| formula | space group | case | theory | result |
|---|---|---|---|---|
| KTlTe | Pnma, #62 | - | PBEsol | lowest zone-center optical phonon frequency (negative if imaginary) 13.21 cm⁻¹ |
| ordered Sr0.5Ca0.5RuO3 | I-42m, #121 | - | SevenNet-l3i5 (machine-learned potential) | lowest zone-center optical phonon frequency (negative if imaginary) -121.5 cm⁻¹ |
| Ni2FeSi | Fm-3m, #225 | fixed Ru2FeSi cell | PBE | lowest zone-center optical phonon frequency (negative if imaginary) 85.60 cm⁻¹ |
| Zr3MoSi4 | Pm, #6 | - | MACE-MPA-0 (machine-learned potential) | lowest zone-center optical phonon frequency (negative if imaginary) 115.7 cm⁻¹ |
| Li5Cl4Br | I4/mmm | at 8 GPa | PBEsol | lowest zone-center optical phonon frequency (negative if imaginary) 72.42 cm⁻¹ |
| Co6HfSiGe5 | P6mm, #183 | - | PET-OMat-S (machine-learned potential) | lowest zone-center optical phonon frequency (negative if imaginary) -115.1 cm⁻¹ |
| NbS2 | P-3m1, #164 | - | GFN1-xTB (tight binding) | lowest zone-center optical phonon frequency (negative if imaginary) 136.9 cm⁻¹ |
| HfSTe | - | freestanding sheet | MACE-MPA-0 (machine-learned potential) | lowest zone-center optical phonon frequency (negative if imaginary) 96.30 cm⁻¹ |
| MgIn2HfO6 | P-3m1, #164 | [11-20] axis strained uniaxially by +1.5% | r²SCAN | lowest zone-center optical phonon frequency (negative if imaginary) 66.71 cm⁻¹; average high-frequency dielectric constant 4.347; long-wavelength index of refraction (isotropic average) 2.085 |
| Sr2LaIn | Fm-3m, #225 | - | PBEsol | lowest zone-center optical phonon frequency (negative if imaginary) 48.68 cm⁻¹ |
| half-Heusler HfNiSi | - | [001] axis strained uniaxially by +2.25% | RPBE | lowest zone-center optical phonon frequency (negative if imaginary) 227.5 cm⁻¹ |
| GeBi2Se2Te2 | Imm2, #44 | - | PET-OMAD-S (machine-learned potential) | lowest zone-center optical phonon frequency (negative if imaginary) -96.73 cm⁻¹ |
| MoReS4 | - | freestanding sheet | CHGNet 0.3.0 (machine-learned potential) | lowest zone-center optical phonon frequency (negative if imaginary) 116.0 cm⁻¹ |
| Sc3InAl2N6 | P3m1, #156 | external pressure of 2 GPa | PBEsol | lowest zone-center optical phonon frequency (negative if imaginary) 94.25 cm⁻¹ |
| CuAu-ordered In0.5Ga0.5Sb | P-4m2, #115 | [100] axis strained uniaxially by +2.4% | MACE-MPA-0 (machine-learned potential) | lowest zone-center optical phonon frequency (negative if imaginary) 51.20 cm⁻¹ |
| Si2GeO6 | C2, #5 | +1.6% biaxial (010) strain at constant perpendicular cell length | PBE | lowest zone-center optical phonon frequency (negative if imaginary) 106.2 cm⁻¹ |